Calculated properties

interstitial-type O defect near the boundary of non-crystalline Al2O3 on non-crystalline InGaZnO4, host a-InGaZnO4, depth from interface 1: 4.4 Å, bonded neighbors: 2 O at q = +2, 2 Ga and 1 Zn at q = -2 by HSE (remark: one site in one model; the glass itself may hold the carrier; includes a wider rearrangement of the stack; the defect moves or rebonds away from this site; its depth differs with its charge; this method missed its lab check) => E(+2/0) − EV, with EV of amorphous InGaZnO4 0.91 eV, EC − Et (+2/0, a-InGaZnO4) 1.71 eV, E(+2/0) − EV, with EV of amorphous Al2O3 0.50 eV, EC − Et (+2/0, a-Al2O3) 4.94 eV
O vacancy with 2 neighboring O replaced by 2 N, near the a-SiO2/a-InGaZnO4 interface, distance from interface 1 into the amorphous InGaZnO4: 3.3 Å by HSE (remark: one site in one model; the glass itself may hold the carrier; includes a wider rearrangement of the stack; an unsure charge correction; this method missed its lab check) => E(+6/+5) − EV, with EV of amorphous InGaZnO4 1.74 eV, E(+5/0) − EV, with EV of amorphous InGaZnO4 2.18 eV
In on Hf's site near the interface of amorphous HfO2 on amorphous InGaZnO4, 2.1 Å into the amorphous HfO2 from interface 1, at a site bonded to 7 O by HSE (remark: one site in one model; a metastable level; involves a charge at which the stack's own anions bond to each other; this method missed its lab check) => E(+1/0) − EV, with EV of amorphous InGaZnO4 1.99 eV, EC − Et (+1/0, a-InGaZnO4) 0.64 eV, E(+1/0) − EV, with EV of amorphous HfO2 1.67 eV, EC − Et (+1/0, a-HfO2) 3.89 eV